DFT results

Q: What does HSE06 on r2SCAN geometries give for an In atom (bonded to 6 O; to 7 O without the defect; 3.23 Å from the defect) at interstitial H (charge -1; as a hydroxyl; nearest metals In at 2.3 Å, Zn at 2.4 Å, In at 2.5 Å, Zn at 2.5 Å and In at 2.7 Å) in amorphous phase of In-Ga-Zn-O with 4:1:1 cation stoichiometry (remark: such values missed their lab check, which had only other elements; a learned potential made the glass; it may ionize in a larger cell; metals trap two of the electrons, and in HSE06 such forms are almost never as stable as charge +1)?
A: The ¹¹⁵In quadrupolar coupling constant C_Q is 165 MHz.

Q: What does PBEsol (partly with r2SCAN force constants) + T-matrix and Boltzmann transport give for O on C's site in C (space group Fd-3m) (charge -2, no free-carrier scattering, 1e20 defects/cm³) (remark: the same calculation in r2SCAN missed its lab check on dopants that give free carriers; from a small supercell, whose images affect the defect strongly)?
A: The mean phonon-defect scattering rate at 4 THz (force-constant perturbation only) is 0.51 ns⁻¹, the mean phonon-defect scattering rate at 6 THz (force-constant perturbation only) is 3.2 ns⁻¹, the mean phonon-defect scattering rate at 8 THz (force-constant perturbation only) is 45 ns⁻¹, the mean phonon-defect scattering rate at 12 THz (force-constant perturbation only) is 140 ns⁻¹, the mean phonon-defect scattering rate at 16 THz (force-constant perturbation only) is 140 ns⁻¹ and the mean phonon-defect scattering rate at 24 THz (force-constant perturbation only) is 110 ns⁻¹.

Q: What does ωB97X-D3(BJ) give for the gas-phase formation of Cu(CH3) and Al(CH3)2I from CuI and Al(CH3)3 via ligand exchange?
A: The ΔS_rxn at 298 K and 1 bar is 4.6 J/(mol K) and the zero-point energy difference (products minus reactants) is 0.9 kJ mol⁻¹.

Q: What does r2SCAN give for an O atom (bonded to 1 In and 2 Ga; 3.91 Å from the defect) at interstitial H (charge +1; as a hydroxyl; nearest metals Zn at 2.4 Å, In at 2.6 Å, In at 2.6 Å, Ga at 2.9 Å and Ga at 3.0 Å) in amorphous In-Ga-Zn oxide (In:Ga:Zn = 1:2:1) (remark: such values missed their lab check; a learned potential made the glass)?
A: The C_Q(¹⁷O) is 5.10 MHz and the quadrupole asymmetry parameter η is 0.29.